DFT results

| Crystal | Symmetry | System | Theory | Remark | ²⁹Si a_iso [MHz] | Anisotropic HF interaction constant b for ²⁹Si (defined by A∥ = a + 2b) [MHz] |
|---|---|---|---|---|---|---|
| diamond cubic Si | Fd-3m | interstitial F next to interstitial O, charge 0, spin 1/2, about Cs symmetry, nucleus: Si with 4 Si at 2.33 to 2.36 Å, 5.45 Å from the atom with the most spin | DD-PBE0 on HSE06 geometries | this charge is never the stable one; the isotropic part lacks core polarization | -21.3 | -0.73 |
| 4H-SiC | P63mc | P on Si's site next to a vacancy of Si, 4H polytype, charge 0, spin 3/2, on the hexagonal site of Si and the quasi-cubic site of Si, about Cs symmetry, nucleus: Si with 4 C at 1.83 to 1.91 Å, 1.83 Å from the atom with the most spin | HSE06 | the isotropic part lacks core polarization | 10.1 | -0.20 |
| β-trisilicon tetranitride | - | (Hᵢ + Oᵢ) complex, charge 0, spin 1/2, about C1 symmetry, nucleus: Si with 4 N at 1.73 to 1.74 Å, 2.96 Å from the atom with the most spin | PBEsol on HSE06 geometries | this charge is never the stable one; the isotropic part lacks core polarization | -2.46 | -0.49 |
| alpha-quartz SiO2 | P3221 | Sn on Si's site next to a vacancy of O, charge -1, spin 1/2, about C1 symmetry, nucleus: Si with 3 O at 1.63 to 1.64 Å, 2.7 Å from the atom with the most spin | PBEsol on HSE06 geometries | the isotropic part lacks core polarization | -795 | -28.3 |